Computed values

Ga2SiS2 (R3m) was studied in r2SCAN+D4, where its net moment equals 0.0 μB/atom.